{"formula": "Pd", "sg": "Fm-3m", "xc": "GFN1-xTB (tight binding)", "VRH shear modulus G [GPa]": 12.65, "modulus of elasticity (Hill average) [GPa]": 36.90, "elastic tensor component C11 [GPa]": 154.9, "elastic tensor component C12 [GPa]": 147.2, "elastic tensor component C44 [GPa]": 26.35, "Poisson's ratio (Voigt–Reuss–Hill average)": 0.459, "lab value": "shear modulus 43.5 GPa (fcc), Young's modulus 112 GPa (fcc, 298 K), C11 224 GPa (fcc), C12 174.15 GPa (single crystal, 220 K), C44 71.37 GPa (single crystal, 293 K, ultrasonic), Poisson's ratio 0.39 (296 K, annealed)"}